Calculated properties

triclinic Br₂Nb₆Pd₃S₁₆ (P1), middle pair | rVV10 | density of states within about 0.4 eV of the Fermi level 0.250 states/eV per atom
La2AsSb (P63/mmc) | DFT-r2SCAN | density of states within about 0.4 eV of the Fermi level 0.155 states/eV per atom
tetragonal AlNbPd₅ (P4/mmm), neutral aluminum self-interstitial, 28-atom cell | DFT-r2SCAN | density of states within about 0.4 eV of the Fermi level 0.582 states/eV per atom
orthorhombic Cu₅Pd₅Y₂ (Pmmm) | r²SCAN-L | density of states within about 0.4 eV of the Fermi level 0.329 states/eV per atom